First-principles data

- low-density amorphous InGaZnO4 (5.24 g/cm³), O atom (neighbours Ga at 1.85 Å (which has 4 O), In at 2.07 Å (5 O), Zn at 2.07 Å (5 O)), defect-free, quenched sample 2, 1 eV broadening, energy scale calibrated to ZnO's measured peak: r²SCAN with a full core hole (remark: such values missed their lab check; a learned potential made the glass) O K-edge absorption onset at a cross section of 0.25 Mb 531.78 eV, center of mass of the O K-edge XAS spectrum between 528 and 548 eV 538.53 eV, X-ray energy at which the O K-edge absorption has its only peak 535.1 eV